First-principles data

crystal	space group	system	method	remark	result
monoclinic ordered Ge0.05Si0.95C	Pm, monoclinic	(010) face	HSE06, as a correction to r2SCAN+rVV10	-	ionisation energy by HSE06 6.17 eV; electron affinity by HSE06 3.11 eV
TlYSe2	R-3m	(0001) surface	HSE06, as a correction to r2SCAN+rVV10	-	ionisation energy by HSE06 3.75 eV; electron affinity by HSE06 at the most stable face 2.14 eV
trigonal ordered Cs0.5Na0.5Mg4SbTe3	P-3m1, trigonal	(01-12) face	HSE06, as a correction to r2SCAN+rVV10	-	ionisation energy by HSE06 4.64 eV; electron affinity by HSE06 at the most stable face 2.90 eV
monoclinic nickel metavanadate	C2/m, monoclinic	(20-1) face	HSE06, as a correction to r2SCAN+rVV10	-	ionisation energy by HSE06 9.94 eV; electron affinity by HSE06 6.40 eV
tetragonal CsGaAl2As2Te2	I-4m2, tetragonal	(001) face	HSE06, as a correction to r2SCAN+rVV10	-	ionisation energy by HSE06 1.40 eV; electron affinity by HSE06 at the most stable face -0.33 eV
hexagonal boron monoselenide	P6_3mc, hexagonal	(0001) face	HSE06, as a correction to r2SCAN+rVV10	-	ionisation energy by HSE06 5.10 eV; electron affinity by HSE06 at the most stable face 2.62 eV
trigonal beryllium chromate	P3_121, trigonal	(10-11) face	HSE06, as a correction to r2SCAN+rVV10	about 0.9 eV more on a face of like energy	ionisation energy by HSE06 9.10 eV; electron affinity by HSE06 at the most stable face 5.14 eV
cubic ordered Mg0.75Cd0.25Te	P-43m, cubic	(110) face, against: water	HSE06, as a correction to r2SCAN+rVV10	-	ionisation energy by HSE06 6.24 eV; electron affinity by HSE06 3.48 eV
CaSnF6	R-3	(01-12) surface, against: Si	HSE06, as a correction to r2SCAN+rVV10	-	ionisation energy by HSE06 11.74 eV; electron affinity by HSE06 3.64 eV
monoclinic Rb2SeS4	C2, monoclinic	(001) face	HSE06, as a correction to r2SCAN+rVV10	-	ionisation energy by HSE06 5.51 eV; electron affinity by HSE06 3.12 eV
monoclinic InNHF	P2_1, monoclinic	(001) face	HSE06, as a correction to r2SCAN+rVV10	about 1.4 eV more on a face of like energy; a learned potential puts a cut that couldn't be used 0.27 J/m² lower	ionisation energy by HSE06 5.86 eV; electron affinity by HSE06 at the most stable face 3.38 eV
tetragonal BaCaCuGaO3S	P4/nmm, tetragonal	(001) face	HSE06, as a correction to r2SCAN+rVV10	-	ionisation energy by HSE06 2.21 eV; electron affinity by HSE06 at the most stable face -0.25 eV